| Compound | Symmetry | Method | Calculated electronic band gap [eV] |
|---|---|---|---|
| RuTa5W4 | No. 123 | r2SCAN meta-GGA | 0.00 |